Computed values

Formula	Case	Method	Indium–arsenic separation along the bond to the leaving group [angstrom]	Magnitude of the imaginary wavenumber [1/cm]
second transition state for hydrolysis of the In–As bond in the InAs cluster model In(OH)2(H2O)-AsH2 in water	6 further explicit waters, in pure water, hydrolysis; at this point: In-As breaks	B3LYP-D4/C-PCM	3.415	47